Calculated properties

Calculations on Pb2Na3(110) (space group C2/m, no. 12) (10.1 Å thick) with LDA yield a mean NN distance of 3.164 angstrom, a slab thickness d between the centres of the outermost atoms of 7.385 angstrom and a minimum interatomic distance of 3.151 angstrom.
Calculations on Ge3SnSi2N8 (space group Pm) with PBEsol+D3 yield an average electron effective mass of 0.32 m0.
Calculations on Zr incorporated on the Sn sublattice (site 2 of 3) in Sn3HfO8 (space group Pmmm, no. 47) (1 in every 6 substituted) with mBJ yield a computed largest spacing between adjacent energy levels near the Fermi level of 3.639 eV and a computed E_gap (HOMO-LUMO) of 3.639 eV.
With PBEsol, we obtain for La incorporated on the Sr sublattice in SrB4S7 (space group Pmn21, no. 31) (1 in every 4 substituted) a lattice parameter along the a axis of 13.06 angstrom, a cell length b of 5.428 angstrom, a c-axis lattice parameter of 5.231 angstrom, an average distance from the dopant site to its 12 nearest neighbors of 3.188 angstrom and a volume change per atom of -1.141 %.
Calculations on nickel monosilicide(001) (space group Pmmn, no. 59) (14.0 Å thick) with PBE (remark: doubtful: it includes the strain energy of another functional's geometry) yield a surface energy γ of 1.8 J m-2.
With optB88-vdW, we obtain for the neutral H interstitial in MoW2Si6 (space group Fmmm, no. 69) (supercell of 27 atoms) a DOS near EF (about ±0.4 eV) of 0.152 states/eV per atom.
Calculations on ordered In0.5Ga0.5Se (space group R3m, no. 160) with PBE0@PBE yield a computed band-gap energy of 1.6 eV.
With PBE0@PBE, we obtain for a neutral In-on-Al antisite in In3AlN4 (space group Pm) (32-atom cell) a computed largest spacing between adjacent energy levels near the Fermi level of 1.891 eV and a computed E_gap (HOMO-LUMO) of 1.891 eV.